Calculated properties

With DFT (r2SCAN), we obtain for Pd4Ag2Au5 (P-1, triclinic) an ω_p of 5.68 eV, a square root of the mean-square Fermi velocity of 8.50 ×10⁵ m/s, a ρλ of 13.6 ×10⁻¹⁶ Ω m², a lowest free-carrier plasma energy of 5.21 eV, an ω_p,max of 6.05 eV and a ρ × λ (best axis) of 12.2 ×10⁻¹⁶ Ω m². Calculations on Rh5IrPt2 (I4/mmm, tetragonal) with DFT (r2SCAN) yield an ω_p of 7.25 eV, a square root of the mean-square Fermi velocity of 4.97 ×10⁵ m/s, a ρλ of 5.00 ×10⁻¹⁶ Ω m², a lowest free-carrier plasma energy of 6.60 eV, an ω_p,max of 7.55 eV and a ρ × λ (best axis) of 4.60 ×10⁻¹⁶ Ω m². With DFT (r2SCAN), we obtain for YNi4Sn12 (Im-3) an ω_p of 3.23 eV, a square root of the mean-square Fermi velocity of 5.29 ×10⁵ m/s and a ρλ of 26.2 ×10⁻¹⁶ Ω m². With DFT (r2SCAN), we obtain for Ni3In (I4/mmm, tetragonal) an ω_p of 3.35 eV, a square root of the mean-square Fermi velocity of 2.47 ×10⁵ m/s, a ρλ of 14.3 ×10⁻¹⁶ Ω m², a lowest free-carrier plasma energy of 3.07 eV, an ω_p,max of 3.85 eV and a ρ × λ (best axis) of 10.5 ×10⁻¹⁶ Ω m². Calculations on Au6SnSb2 (Fdd2, orthorhombic) with DFT (r2SCAN) yield an ω_p of 3.41 eV, a square root of the mean-square Fermi velocity of 5.46 ×10⁵ m/s, a ρλ of 25.0 ×10⁻¹⁶ Ω m², a lowest free-carrier plasma energy of 3.15 eV, an ω_p,max of 3.74 eV and a ρ × λ (best axis) of 20.5 ×10⁻¹⁶ Ω m². Calculations on FePdAs (P21/m, monoclinic) with DFT (r2SCAN) yield an ω_p of 2.93 eV, a square root of the mean-square Fermi velocity of 3.24 ×10⁵ m/s, a ρλ of 20.4 ×10⁻¹⁶ Ω m², a lowest free-carrier plasma energy of 2.00 eV, an ω_p,max of 3.61 eV and a ρ × λ (best axis) of 14.3 ×10⁻¹⁶ Ω m². With DFT (r2SCAN), we obtain for CaSn3 (Pm-3m) an ω_p of 5.04 eV, a square root of the mean-square Fermi velocity of 9.67 ×10⁵ m/s and a ρλ of 20.3 ×10⁻¹⁶ Ω m². Calculations on Mg3Ni2Ga3 (Cmcm, orthorhombic) with DFT (r2SCAN) yield an ω_p of 5.52 eV, a square root of the mean-square Fermi velocity of 7.20 ×10⁵ m/s, a ρλ of 12.3 ×10⁻¹⁶ Ω m², a lowest free-carrier plasma energy of 4.13 eV, an ω_p,max of 6.23 eV and a ρ × λ (best axis) of 9.85 ×10⁻¹⁶ Ω m². With DFT (r2SCAN), we obtain for Y2RuB10 (Pbam, orthorhombic) an ω_p of 2.44 eV, a square root of the mean-square Fermi velocity of 4.95 ×10⁵ m/s, a ρλ of 42.6 ×10⁻¹⁶ Ω m², a lowest free-carrier plasma energy of 2.09 eV, an ω_p,max of 3.00 eV and a ρ × λ (best axis) of 30.3 ×10⁻¹⁶ Ω m². Calculations on Sc2RhPtIn4 (Amm2, orthorhombic) with DFT (r2SCAN) yield an ω_p of 4.01 eV, a square root of the mean-square Fermi velocity of 4.93 ×10⁵ m/s, a ρλ of 15.8 ×10⁻¹⁶ Ω m², a lowest free-carrier plasma energy of 3.81 eV, an ω_p,max of 4.26 eV and a ρ × λ (best axis) of 14.4 ×10⁻¹⁶ Ω m². With DFT (r2SCAN), we obtain for Pd9Ga2Bi (P4/mmm, tetragonal) an ω_p of 3.05 eV, a square root of the mean-square Fermi velocity of 2.76 ×10⁵ m/s, a ρλ of 17.1 ×10⁻¹⁶ Ω m², a lowest free-carrier plasma energy of 2.97 eV, an ω_p,max of 3.09 eV and a ρ × λ (best axis) of 16.3 ×10⁻¹⁶ Ω m². With DFT (r2SCAN), we obtain for Pd6CuZn2 (P42/mnm, tetragonal) an ω_p of 4.19 eV, a square root of the mean-square Fermi velocity of 7.15 ×10⁵ m/s, a ρλ of 20.5 ×10⁻¹⁶ Ω m², a lowest free-carrier plasma energy of 2.96 eV, an ω_p,max of 4.69 eV and a ρ × λ (best axis) of 16.5 ×10⁻¹⁶ Ω m². Calculations on CrCo3Ni4 (I4/mmm, tetragonal) with DFT (r2SCAN) yield an ω_p of 4.14 eV, a square root of the mean-square Fermi velocity of 3.14 ×10⁵ m/s, a ρλ of 10.6 ×10⁻¹⁶ Ω m², a lowest free-carrier plasma energy of 3.59 eV, an ω_p,max of 4.39 eV and a ρ × λ (best axis) of 9.31 ×10⁻¹⁶ Ω m². With DFT (r2SCAN), we obtain for BaMgPt2Ga (I-4m2, tetragonal) an ω_p of 4.63 eV, a square root of the mean-square Fermi velocity of 6.19 ×10⁵ m/s, a ρλ of 14.9 ×10⁻¹⁶ Ω m², a lowest free-carrier plasma energy of 4.16 eV, an ω_p,max of 4.84 eV and a ρ × λ (best axis) of 13.3 ×10⁻¹⁶ Ω m². With DFT (r2SCAN), we obtain for PdBe5 (F-43m, cubic) an ω_p of 3.30 eV, a square root of the mean-square Fermi velocity of 4.90 ×10⁵ m/s and a ρλ of 24.2 ×10⁻¹⁶ Ω m². Calculations on Ni8Al2Si (C2/m) with DFT (r2SCAN) yield an ω_p of 4.21 eV, a square root of the mean-square Fermi velocity of 3.12 ×10⁵ m/s, a ρλ of 9.68 ×10⁻¹⁶ Ω m², a lowest free-carrier plasma energy of 3.86 eV, an ω_p,max of 4.73 eV and a ρ × λ (best axis) of 8.24 ×10⁻¹⁶ Ω m². Calculations on La5SnGe2 (I4/mcm, tetragonal) with DFT (r2SCAN) yield an ω_p of 1.44 eV, a square root of the mean-square Fermi velocity of 1.77 ×10⁵ m/s, a ρλ of 45.9 ×10⁻¹⁶ Ω m², a lowest free-carrier plasma energy of 1.26 eV, an ω_p,max of 1.53 eV and a ρ × λ (best axis) of 42.5 ×10⁻¹⁶ Ω m². Calculations on Sc3Pt2Au (P4/mmm) with DFT (r2SCAN) yield an ω_p of 6.24 eV, a square root of the mean-square Fermi velocity of 6.92 ×10⁵ m/s, a ρλ of 9.04 ×10⁻¹⁶ Ω m², a lowest free-carrier plasma energy of 5.24 eV, an ω_p,max of 6.69 eV and a ρ × λ (best axis) of 8.16 ×10⁻¹⁶ Ω m². With DFT (r2SCAN), we obtain for Mg2Cu6P5 (I4/mmm) an ω_p of 3.63 eV, a square root of the mean-square Fermi velocity of 5.46 ×10⁵ m/s, a ρλ of 22.1 ×10⁻¹⁶ Ω m², a lowest free-carrier plasma energy of 3.02 eV, an ω_p,max of 3.90 eV and a ρ × λ (best axis) of 19.2 ×10⁻¹⁶ Ω m². Calculations on Nb3V8Pt (R3m, rhombohedral) with DFT (r2SCAN) yield an ω_p of 3.04 eV, a square root of the mean-square Fermi velocity of 2.31 ×10⁵ m/s, a ρλ of 14.6 ×10⁻¹⁶ Ω m², a lowest free-carrier plasma energy of 2.81 eV, an ω_p,max of 3.14 eV and a ρ × λ (best axis) of 13.7 ×10⁻¹⁶ Ω m². Calculations on Y2IrSi (Amm2, orthorhombic) with DFT (r2SCAN) yield an ω_p of 3.14 eV, a square root of the mean-square Fermi velocity of 3.82 ×10⁵ m/s, a ρλ of 20.9 ×10⁻¹⁶ Ω m², a lowest free-carrier plasma energy of 1.85 eV, an ω_p,max of 3.79 eV and a ρ × λ (best axis) of 15.7 ×10⁻¹⁶ Ω m². Calculations on Sc12Cu5Bi (Immm, orthorhombic) with DFT (r2SCAN) yield an ω_p of 1.27 eV, a square root of the mean-square Fermi velocity of 1.39 ×10⁵ m/s, a ρλ of 47.4 ×10⁻¹⁶ Ω m², a lowest free-carrier plasma energy of 1.06 eV, an ω_p,max of 1.42 eV and a ρ × λ (best axis) of 40.9 ×10⁻¹⁶ Ω m². Calculations on Ti4PdAl5 (P4/mmm, tetragonal) with DFT (r2SCAN) yield an ω_p of 3.24 eV, a square root of the mean-square Fermi velocity of 3.15 ×10⁵ m/s, a ρλ of 16.2 ×10⁻¹⁶ Ω m², a lowest free-carrier plasma energy of 2.48 eV, an ω_p,max of 3.56 eV and a ρ × λ (best axis) of 13.7 ×10⁻¹⁶ Ω m². With r2SCAN+rVV10, we obtain for La4Ir2Se (R-3m, rhombohedral) an ω_p of 1.19 eV, a square root of the mean-square Fermi velocity of 2.15 ×10⁵ m/s, a ρλ of 83.2 ×10⁻¹⁶ Ω m², a lowest free-carrier plasma energy of 0.89 eV, an ω_p,max of 1.31 eV and a ρ × λ (best axis) of 69.7 ×10⁻¹⁶ Ω m². With DFT (r2SCAN), we obtain for Sc3PtAuIn3 (P-6, hexagonal) an ω_p of 4.12 eV, a square root of the mean-square Fermi velocity of 5.05 ×10⁵ m/s, a ρλ of 15.6 ×10⁻¹⁶ Ω m², a lowest free-carrier plasma energy of 3.00 eV, an ω_p,max of 5.73 eV and a ρ × λ (best axis) of 8.80 ×10⁻¹⁶ Ω m². With r2SCAN+rVV10, we obtain for Ba2MgPt3Sb4 (P-4m2, tetragonal) an ω_p of 3.60 eV, a square root of the mean-square Fermi velocity of 6.43 ×10⁵ m/s, a ρλ of 26.0 ×10⁻¹⁶ Ω m², a lowest free-carrier plasma energy of 2.19 eV, an ω_p,max of 4.12 eV and a ρ × λ (best axis) of 20.4 ×10⁻¹⁶ Ω m². Calculations on Hf2NiN (Cmcm, orthorhombic) with DFT (r2SCAN) yield an ω_p of 4.61 eV, a square root of the mean-square Fermi velocity of 5.01 ×10⁵ m/s, a ρλ of 12.6 ×10⁻¹⁶ Ω m², a lowest free-carrier plasma energy of 2.20 eV, an ω_p,max of 5.69 eV and a ρ × λ (best axis) of 8.42 ×10⁻¹⁶ Ω m². Calculations on Sc6SiTe5 (C2/m, monoclinic) with DFT (r2SCAN) yield an ω_p of 2.62 eV, a square root of the mean-square Fermi velocity of 3.21 ×10⁵ m/s, a ρλ of 24.8 ×10⁻¹⁶ Ω m², a lowest free-carrier plasma energy of 2.42 eV, an ω_p,max of 2.83 eV and a ρ × λ (best axis) of 21.3 ×10⁻¹⁶ Ω m². Calculations on La9AlSn2 (P4/mmm, tetragonal) with DFT (r2SCAN) yield an ω_p of 3.53 eV, a square root of the mean-square Fermi velocity of 3.50 ×10⁵ m/s, a ρλ of 15.0 ×10⁻¹⁶ Ω m², a lowest free-carrier plasma energy of 3.50 eV, an ω_p,max of 3.55 eV and a ρ × λ (best axis) of 14.7 ×10⁻¹⁶ Ω m². Calculations on Mn2FeSi (Pmmm, orthorhombic) with DFT (r2SCAN) yield an ω_p of 2.42 eV, a square root of the mean-square Fermi velocity of 2.48 ×10⁵ m/s, a ρλ of 22.3 ×10⁻¹⁶ Ω m², a lowest free-carrier plasma energy of 1.22 eV, an ω_p,max of 3.29 eV and a ρ × λ (best axis) of 13.3 ×10⁻¹⁶ Ω m². With DFT (r2SCAN), we obtain for Sc3RuAu2 (P4/mmm, tetragonal) an ω_p of 5.23 eV, a square root of the mean-square Fermi velocity of 5.87 ×10⁵ m/s, a ρλ of 11.3 ×10⁻¹⁶ Ω m², a lowest free-carrier plasma energy of 5.04 eV, an ω_p,max of 5.60 eV and a ρ × λ (best axis) of 9.68 ×10⁻¹⁶ Ω m². With DFT (r2SCAN), we obtain for CoNi2Zn4 (I4/mmm, tetragonal) an ω_p of 3.77 eV, a square root of the mean-square Fermi velocity of 4.49 ×10⁵ m/s, a ρλ of 16.7 ×10⁻¹⁶ Ω m², a lowest free-carrier plasma energy of 3.23 eV, an ω_p,max of 4.67 eV and a ρ × λ (best axis) of 10.9 ×10⁻¹⁶ Ω m².